Computed values

Calculations on Sc<sub>3</sub>SiS<sub>2</sub> (space group Immm) with GGA-PBEsol yield a shear modulus of 64 GPa and a Young's modulus of 157 GPa. Calculations on stannite CuZn<sub>2</sub>GaSe<sub>4</sub> (space group I-42m) with AMSET without the carriers' screening of phonons (r²SCAN's bands fitted to HSE06's, with spin-orbit coupling) yield a mobility of electrons at 600 K by AMSET of 232 cm²/(V s), a peak power factor with electrons at 600 K by AMSET of 5.6 μW/(cm K²), a Seebeck coefficient with 10¹⁹ electrons per cm³ at 600 K by AMSET of -149 μV/K, a peak figure of merit with electrons at 600 K for an assumed lattice of 0.27, a mobility of electrons at 600 K by AMSET along the second-best axis of 224 cm²/(V s) and a rate at which polar phonons scatter electrons in the pure crystal at 600 K of 50.2 per ps. Calculations on Tl<sub>2</sub>Ir<sub>2</sub>O<sub>7</sub> (space group Fd-3m) with r²SCAN yield a density of 11.24 g/cm³, an energy above competing phases of -52 meV/atom, a cohesive energy of 4.38 eV/atom and a states at Fermi level of 0.28 per eV per atom. Calculations on Co3AlSi5 (space group Imm2) with r²SCAN yield a redness a* less yellowness b* of 10.3.